Computed values

According to r²SCAN, an O atom (bonded to 3 In; 3.25 Å from the defect) at interstitial H (charge -1; as a hydroxyl; nearest metals In at 2.7 Å, In at 2.8 Å, In at 2.8 Å, Ga at 2.8 Å and Ga at 2.9 Å) in amorphous InGaZnO4 of low density (4.75 g/cm³) (remark: not checked against measurements; a learned potential made the glass; it may ionize in a larger cell; metals trap two of the electrons, and in HSE06 such forms are almost never as stable as charge +1; includes a lasting rearrangement of the glass; without the cell's charged background, about 0.2 eV higher per unit of positive charge; with the core hole its sign may differ) has an O 1s XPS binding energy shift (initial-state approximation) referenced to the mean of all O sites in the defect-free film of -0.44 eV and an initial-state O 1s core-level shift (CLS) from the same atom's binding energy in the pristine structure of -0.17 eV.